With MACE-MPA-0 (machine-learned potential), we obtain for Fe₂Co₃Ni₃ (P4̄m2) ((001) in-plane biaxial strain of -0.8%) a strain energy of 0.896 meV/atom and an average in-plane stress (σ_xx + σ_yy)/2 (tensile > 0) of -1.639 GPa. Calculations on Cd₂ZnS₂Se (I4̄m2) ((001) in-plane biaxial strain of +1%) with WC yield a strain energy of 0.790 meV/atom and an average in-plane stress (σ_xx + σ_yy)/2 (tensile > 0) of 0.550 GPa. With LDA, we obtain for wurtzite GaAs (P63mc) (-2.4% biaxial strain in the (0001) plane) a strain energy of 14.71 meV/atom and an average in-plane stress (σ_xx + σ_yy)/2 (tensile > 0) of -4.614 GPa. Calculations on zinc blende ZnS ((110) in-plane biaxial strain of -1.5%) with Stillinger-Weber (force field) yield a strain energy of 3.011 meV/atom and an average in-plane stress (σ_xx + σ_yy)/2 (tensile > 0) of -1.747 GPa. With PBEsol, we obtain for alumotantite (AlTaO₄) ((001) in-plane biaxial strain of -1%) a strain energy of 2.952 meV/atom and an average in-plane stress (σ_xx + σ_yy)/2 (tensile > 0) of -4.447 GPa. With GFN1-xTB (tight binding), we obtain for ordered In₀.₅Ga₀.₅P₀.₇₅As₀.₂₅ (R3m) (+2% [0001] uniaxial strain) a strain energy of 3.183 meV/atom and a uniaxial stress (tension positive) of 2.107 GPa. With PET-OMAD-S (machine-learned potential), we obtain for zinc-blende CdTe (F-43m) (-0.75% biaxial strain in the (001) plane) a strain energy of 0.494 meV/atom and an average in-plane stress (σ_xx + σ_yy)/2 (tensile > 0) of -0.302 GPa. Calculations on InAlNSb (P3m1) (+2% [0001] uniaxial strain) with PET-OMat-S (machine-learned potential) yield a strain energy of 3.098 meV/atom and a uniaxial stress (tension positive) of 2.144 GPa. With PET-OMat-S (machine-learned potential), we obtain for CrTiCN (P4/mmm) (-3% [100] uniaxial strain, lateral dimensions fixed) (remark: not the ground state) a strain energy of 9.238 meV/atom and a uniaxial stress (tension positive) of -10.91 GPa. With MACE-MPA-0 (machine-learned potential), we obtain for M'-YTaO₄ (P2/c) ((001) in-plane biaxial strain of -2.25%) a strain energy of 9.478 meV/atom and an average in-plane stress (σ_xx + σ_yy)/2 (tensile > 0) of -5.593 GPa. With MACE-MPA-0+D3(BJ) (machine-learned potential), we obtain for YAlO₃ (R32) (-3% [0001] uniaxial strain) a strain energy of 5.410 meV/atom and a uniaxial stress (tension positive) of -4.832 GPa. With SCAN, we obtain for KLiNb2O6 (R3m) (-0.8% biaxial strain in the (0001) plane) a strain energy of 1.135 meV/atom and an average in-plane stress (σ_xx + σ_yy)/2 (tensile > 0) of -1.039 GPa. Calculations on Ba2SrTi3O9 (Cm) (-0.5% biaxial strain in the (001) plane) with PBE yield a strain energy of 0.669 meV/atom and an average in-plane stress (σ_xx + σ_yy)/2 (tensile > 0) of -1.349 GPa. Calculations on ordered Cd₀.₅Zn₀.₅S (P3m1) (+2% [0001] uniaxial strain) with Stillinger-Weber (force field) yield a strain energy of 2.769 meV/atom and a uniaxial stress (tension positive) of 1.943 GPa. Calculations on ordered GaP₀.₆₂₅As₀.₃₇₅ (Pm) ((100) in-plane biaxial strain of +1%) with revPBE yield a strain energy of 2.056 meV/atom and an average in-plane stress (σ_xx + σ_yy)/2 (tensile > 0) of 1.469 GPa. Calculations on ordered Si₁.₅Ge₀.₅C (I4̄m2) ((001) in-plane biaxial strain of -1.5%) with LDA (remark: doubtful) yield a strain energy of 5.257 meV/atom. Calculations on Ce₂SrPbO₆ (R3) ((112̄0) in-plane biaxial strain of -2%) with MACE-MPA-0 (machine-learned potential) yield a strain energy of 5.428 meV/atom and an average in-plane stress (σ_xx + σ_yy)/2 (tensile > 0) of -2.668 GPa. Calculations on ordered Cd₀.₅Zn₀.₅Se₀.₅Te₀.₅ (P3m1) ((101̄0) in-plane biaxial strain of +1.5%) with PBE yield a strain energy of 2.979 meV/atom and an average in-plane stress (σ_xx + σ_yy)/2 (tensile > 0) of 1.133 GPa. Calculations on Ta2AsP (Imm2) (-3% biaxial strain in the (001) plane) with MACE-MPA-0 (machine-learned potential) yield a strain energy of 37.49 meV/atom and an average in-plane stress (σ_xx + σ_yy)/2 (tensile > 0) of -12.21 GPa. With SevenNet-0+D3(BJ) (machine-learned potential), we obtain for In6GaPAs6 (Imm2) (+2.4% shear strain between [010] and [001]) a strain energy of 1.095 meV/atom and a shear stress of 0.538 GPa. Calculations on ordered KTa₀.₅Nb₀.₅O₃ (Fm3̄m) ((001) in-plane biaxial strain of -0.8%) with PBE yield a strain energy of 2.482 meV/atom and an average in-plane stress (σ_xx + σ_yy)/2 (tensile > 0) of -3.718 GPa. Calculations on Ga₂InN₃ (R3) (+1.6% [0001] uniaxial strain, lateral dimensions fixed) with PET-OMat-S (machine-learned potential) yield a strain energy of 2.997 meV/atom and a uniaxial stress (tension positive) of 4.563 GPa. Calculations on ordered Ba₀.₅Sr₀.₅O (R3̄m) (+2.25% shear, axes [0001] and [112̄0]) with rigid-ion Morse (force field) yield a strain energy of 1.517 meV/atom and a shear stress of 1.149 GPa. With rigid-ion Morse (force field), we obtain for CoNiO₂ (P2/m) ((001) in-plane biaxial strain of -1.2%) (remark: doubtful: it relaxed to a cell whose proportions differ from the given one's by over 8%) a strain energy of 2.936 meV/atom and an average in-plane stress (σ_xx + σ_yy)/2 (tensile > 0) of -4.323 GPa. With Vashishta (force field), we obtain for zinc blende InP (F4̄3m) ((001) in-plane biaxial strain of -0.5%) a strain energy of 0.379 meV/atom and an average in-plane stress (σ_xx + σ_yy)/2 (tensile > 0) of -0.483 GPa. With PBEsol, we obtain for InGa₂Al₃As₆ (Cm) ((001) in-plane biaxial strain of -1%) a strain energy of 2.334 meV/atom and an average in-plane stress (σ_xx + σ_yy)/2 (tensile > 0) of -1.549 GPa. Calculations on ordered Mg₀.₅Zn₀.₅Ga₀.₅Al₁.₅O₄ (R3m) ((0001) in-plane biaxial strain of +0.8%) with PET-OMat-S (machine-learned potential) yield a strain energy of 1.522 meV/atom and an average in-plane stress (σ_xx + σ_yy)/2 (tensile > 0) of 3.001 GPa. With SevenNet-l3i5 (machine-learned potential), we obtain for Bi₂Te (P3̄m1) ((0001) in-plane biaxial strain of +0.75%) a strain energy of 0.599 meV/atom and an average in-plane stress (σ_xx + σ_yy)/2 (tensile > 0) of 0.354 GPa. Calculations on ordered PdSe₁.₅S₀.₅ (P2₁) ((001) in-plane biaxial strain of +1.5%) with rev-vdW-DF2 (remark: doubtful) yield a strain energy of 3.523 meV/atom. Calculations on ordered W₀.₂₅Mo₀.₇₅ (Cmmm) (-1.5% [010] uniaxial strain) with r2SCAN (remark: doubtful) yield a strain energy of 3.572 meV/atom. With PET-OMAD-S (machine-learned potential), we obtain for PdAuSn₈ (C222) ((001) in-plane biaxial strain of -1%) a strain energy of 1.457 meV/atom and an average in-plane stress (σ_xx + σ_yy)/2 (tensile > 0) of -0.968 GPa. Calculations on SrLaGaO4 (I4mm) (+0.75% biaxial strain in the (110) plane) with vdW-DF-cx yield a strain energy of 1.371 meV/atom and an average in-plane stress (σ_xx + σ_yy)/2 (tensile > 0) of 2.104 GPa.